| formula | space group | case | theory | remark | E_f [eV] |
|---|---|---|---|---|---|
| rock-salt NaCl | Fm-3m | neutral Na vacancy, 32-atom cell, Na-rich | PBEsol | doubtful: it includes the strain energy of another functional's geometry | 5.02 |
| Ca3SnH2 | No. 63 | neutral vacancy on the calcium sublattice (4-fold site), 24-atom host supercell, chemical potentials taken from the elemental phases | PET-OMat-S (machine-learned potential) | - | 2.76 |